Simulation summary

At the optB88-vdW//rev-vdW-DF2 level, CrB-type ScSi (space group #63) (remark: not checked against measurements) shows a free energy of formation at 200 °C from harmonic phonons of -0.800 eV atom⁻¹, a free energy of formation at 300 °C from harmonic phonons of -0.797 eV atom⁻¹ and a free energy of formation at 400 °C from harmonic phonons of -0.793 eV atom⁻¹.

At the r2SCAN-D4//ωB97X-D3(BJ) level, the gas-phase DEA channel Ni(allyl) + e⁻ → allyl⁻ + Ni (remark: not checked against measurements; an electronic state is unsure) shows an E_th (thermochemical, 0 K) of 1.72 eV.

According to HSE06-D3(BJ)//r2SCAN+rVV10, the reaction Si2H6(g) → Si2H5* + H* (dissociative adsorption) at the two atoms of one dimer (bare Si and bare Si) on clean Si0.25Ge0.75(001)-(2×1) at the in-plane lattice constant of Si (−3.0% strain) (2.36 nm² cell) (remark: r2SCAN+rVV10 missed its lab check on barriers; one random arrangement of the alloy) has an energy barrier measured from the adsorbed state of 0.34 eV, an E_TS − E(separated reactants) of -0.51 eV, a barrier for the reverse reaction of 2.13 eV and an overall kinetic barrier (largest cumulative energy climb between any state and a later one) of 0.34 eV.

According to RPBE//rev-vdW-DF2, the reaction PF2* → PF* + F* on Mo(110) has a forward barrier E_a,fwd, referenced to the adsorbed reactant of 0.10 eV.

At the rev-vdW-DF2//r2SCAN+rVV10 level, the reaction CH3* + H* → CH4(g) (recombinative desorption) at two bonded surface atoms (Ga-CH3 and P-H) on otherwise bare In0.5Ga0.5P(110) (1.36 nm² cell) (remark: not checked against measurements; one random arrangement of the alloy) shows a reaction energy ΔE_r to the isolated products of -0.01 eV, a reaction energy to the adsorbed products, before desorption of -0.15 eV and an energy needed to release the adsorbed product into the gas phase of 0.14 eV.

According to HSE06 on r2SCAN geometries, the coherent twin boundary with (111) as the twin plane in InP (space group #216) (a rotation twin, under 2% compressive biaxial strain in the plane) (remark: not checked against measurements) has a fault energy per unit area of 4.9 mJ/m².

According to r2SCAN, a Ga atom (bonded to 4 O; 3.38 Å from the defect) at an O vacancy holding one H (charge -1; as H on metal; the missing O was bonded to 2 In, 1 Ga and 1 Zn; nearest metals Zn at 1.9 Å, Ga at 2.0 Å, In at 2.1 Å, In at 2.4 Å and Ga at 3.4 Å) in amorphous phase of In-Ga-Zn-O with 3:1:2 cation stoichiometry (remark: such values missed their lab check; a learned potential made the glass; it may ionize in a larger cell; metals trap two of the electrons, and in HSE06 such forms are almost never as stable as charge +1) has a ⁷¹Ga C_Q of 18.6 MHz and a quadrupolar asymmetry of 0.86.

At the rev-vdW-DF2//r2SCAN+rVV10 level, an inhibitor layer of butylphosphonic acid (bound by BuPO3H2 + OH* → PC4H10O3* + H2O) on OH-terminated amorphous HfO2 (6.7 OH nm⁻²) (1.19 nm² cell) (remark: r2SCAN+rVV10 missed its lab check on layers' densities and losses; one patch of a glass that a learned potential made; sensitive to the site; some protons have moved) shows a ΔE per molecule added, θ = 0 → 0.8 nm⁻² of -1.81 eV, a ΔE per molecule added, θ = 0.8 → 1.7 nm⁻² of -1.76 eV, a ΔE per molecule added, θ = 1.7 → 2.5 nm⁻² of -1.67 eV, a ΔE per molecule added, θ = 2.5 → 3.3 nm⁻² of -1.14 eV and a ΔE per molecule added, θ = 3.3 → 4.2 nm⁻² of -0.82 eV.

According to rev-vdW-DF2, GaCl3 adsorbed on bare Ir(111) (coverage 0.98 per nm², reacted: split into GaCl2 (on Ir) and Cl (on Ir), 1 Ga-Cl bond opened) (remark: the same calculation in r2SCAN+rVV10 missed its lab check; counts from the monomer, though the vapour can be largely dimers; other products may be lower) has a reactive adsorption energy relative to the gas-phase molecule (negative = exothermic) of -2.38 eV.

At the r2SCAN level, an interstitial N2 molecule in amorphous In-Ga-Zn oxide (In:Ga:Zn = 1:4:1) (at a site beside a void where it rests at charge 0 as an N2 molecule, with N bonded to no metal, and N bonded to In at 2.48 Å, Fermi level at the conduction band minimum, against N2 gas) (remark: a learned potential made the glass; not checked against measurements; without dispersion; one site in one model) shows a formation energy of the defect in the 0 charge state of 1.36 eV.

At the ωB97M-V//r2SCAN+rVV10 level, W(NtBu)2(NMe2)2 adsorbed on Si(111), with one H on each top Si atom (coverage 0.65 per nm², intact) (remark: not checked against measurements) shows an adsorption energy, negative when adsorption is favourable of -0.73 eV.

According to r2SCAN+rVV10, wurtzite AlN with Be on 25% of the cation sites and Sn on 25% of the cation sites (stress-free, one quasi-random Al24Be12Sn12N48 cell) has a (Z*_11 + Z*_22)/2 of Al, mean, with axis 3 along c of 2.58 e, an average Born effective charge of Al along the c axis of 2.69 e, a (Z*_11 + Z*_22)/2 of Be, mean, with axis 3 along c of 1.84 e, an average Born effective charge of Be along the c axis of 1.89 e, a (Z*_11 + Z*_22)/2 of Sn, mean, with axis 3 along c of 3.21 e and an average Born effective charge of Sn along the c axis of 3.70 e.

According to LDA, tetragonal (P42/nmc) ZrO2 with Mg on 3.12% of the cation sites and compensating vacancies on 1.56% of the O sites (clamped to the polar phase's (111) plane at 0% biaxial strain, in its own lowest orientation, one quasi-random Zr31MgO63 cell) (remark: not checked against measurements) has a shortest cell edge in the pseudocubic setting of 5.034 Å, an intermediate pseudocubic lattice parameter of 5.035 Å and a length of the longest pseudocubic cell edge of 5.116 Å.

At the r2SCAN level, 6.25 cat% La-doped polar orthorhombic ZrO2 (Pca21) with charge-compensating vacancies on 1.56% of the oxygen sites and dopants sequentially filling neighboring cation layers perpendicular to the c axis (stress-free, Zr30La2O63 cell, uniform polarization reversal with the polar and spacer layers swapping roles) (remark: the same calculation in r2SCAN+rVV10 missed its lab check; real films switch at far lower fields) shows an intrinsic E_c from the steepest slope of the path (forward) of 7.7 MV/cm and a backward intrinsic coercive field (maximum-slope estimate from the switching path) of 7.4 MV/cm.

According to r2SCAN-D4/SMD//B3LYP-D4, the H2PO4⁻-induced splitting of the Si–N bond of the water-solvated silicon nitride cluster Si(NHSiH3)2F-NHSiH3 (3 further explicit waters, etchant at 1 mol/L, associative path) (remark: this method missed its lab check) has a relative Gibbs energy of the pre-reactive complex (25 °C, separated reactants as zero) of 13.6 kJ/mol, a relative Gibbs energy of TS1 (Si-O formation, 25 °C, separated reactants taken as zero) of 35.1 kJ/mol, a free-energy difference at 25 °C (first intermediate, an adduct, minus separated reactants) of 13.0 kJ/mol, a ΔG of TS2 vs. separated reactants (H transfer, 25 °C) of 20.2 kJ/mol, a ΔG(separated reactants → adduct Int2) at 25 °C of -3.8 kJ/mol and a ΔG(separated reactants → Si-N cleavage TS3) at 25 °C of -1.4 kJ/mol.

According to r2SCAN, the junction of (110)-oriented bcc molybdenum with (001)-oriented B20-phase RhSi (listed from the bottom up, matched at 6:2 surface cells, strained by up to 2.5%, each crystal's close-packed rows turned from the last one's by 13°) (remark: an idealized interface) has an interlayer spacing between the lower Mo and the upper RhSi of 2.45 Å, a shortest interfacial Mo–Si bond length, lower Mo to upper RhSi of 2.55 Å and a shortest interfacial Mo–Rh bond length, lower Mo to upper RhSi of 2.62 Å.

According to B2GP-PLYP-D3(BJ)//ωB97X-D3(BJ), the gas-phase dissociative ionization e⁻ + tBuBr → CH3CBr(CH2)CH3 + H⁺ + 2 e⁻ (parent molecule: tert-butyl bromide) (remark: this method's mean absolute error is over its lab check's limit) has an E_th (thermochemical, 0 K) of 17.71 eV.

According to r2SCAN+rVV10, F-adsorbed Al(100) (θ = 12.6 F/nm², initially adsorbate-free surface) (1.27 nm² cell) (remark: a rebuilt layer, which a real surface needn't reach; from a provisional projection) has a mean ICOHP before the modification step for the back bonds to aluminum that remain intact, at a lifted surface aluminum atom bonded to 6 of the added fluorine atoms of -2.58 eV and a modified-surface mean ICOHP for the intact backbonds to Al at a lifted surface Al atom that binds 6 of the introduced F atoms of -0.73 eV.

At the CCSD(T) with measured sublimation enthalpies and rev-vdW-DF2's formation energy of the solid level, the reaction Nb(N(CH3)2)5(g) + 2 SiCl4(g) + 3/2 H2(g) → NbSi2(s) + 5 HCN(g) + 5 CH4(g) + 8 HCl(g) shows a heat of reaction at 298 K (ΔH) of 8.28 eV.

At the PBEsol level, Hf-substituted wurtzite GaN (cation-site fraction 18.8%) with compensating cation vacancies (cation-site fraction 6.25%) (stress-free, one quasi-random Ga36Hf9N48 cell) (remark: not checked against measurements) shows a unit-cell parameter a of 3.266 Å and a lattice constant c of 5.161 Å.

At the RPBE//rev-vdW-DF2 level, the reaction Al(CH3CH(CH2)CH3)2(Cp)* → Al(CH3CH(CH2)CH3)2* + (Cp)* on Al-terminated Al3Ta(110) (remark: the barrier may be too low, as DFT didn't follow the whole path; the reactant is unbound in this method, so this means little) shows a forward barrier E_a,fwd, referenced to the adsorbed reactant of 0.06 eV.

At the ωB97M-V//ωB97X-D3(BJ) level, the gas-phase dissociation GaMe2(Me-amd) → GaMe2 + Me-amd (Me-amd: N,N'-dimethylacetamidinato) (remark: not checked against measurements) shows an energy required to break the bond at T = 0 K of 4.15 eV.

According to HSE06 on r2SCAN+rVV10 geometries, Nd-doped layered hexagonal AlN (16.7% of cation sites, layers held flat) (stress-free, one quasi-random Al40Nd8N48 cell) (remark: this method missed its lab check; 4f levels left out) has a calculated E_g (counting any defect levels) of 3.0 eV.

According to r2SCAN-D4//ωB97X-D3(BJ), the gas-phase dissociative ionization e⁻ + SiCl3(OMe) → SiCl3⁺ + OCH3 + 2 e⁻ (remark: not checked against measurements) has an E_th (thermochemical, 0 K) of 12.64 eV.